First-principles data

Task: estimate the r2SCAN+rVV10 result for TaSTe in P-6m2, #187.
Answer: average DOS within approximately ±0.2 eV of the Fermi level 1.022 states/eV per atom